Computed values

Calculations on an O atom (bonded to 2 In and 1 Ga at 1.85 to 2.10 Å) in amorphous InGaZnO4 of low density (5.24 g/cm³) (defect-free, quenched sample 8) with DFT-r2SCAN (remark: such values missed their lab check; a learned potential made the glass) yield an electric quadrupole coupling constant C_Q of the O-17 nucleus of 5.05 MHz and an EFG asymmetry parameter η of 0.44.